Formula; Symmetry; Theory; Remark; Enthalpy of mixing ΔH_mix from the P3̄m1 end members Fr₂KI₃ and Fr₂KCl₃ [meV atom⁻¹]
K₂Fr₄I₅Cl; P3̄m1; HSE06; -; 13.13
Fr4K2ICl5; P-3m1; TPSS; doubtful: it includes the strain energy of another functional's geometry; 2.888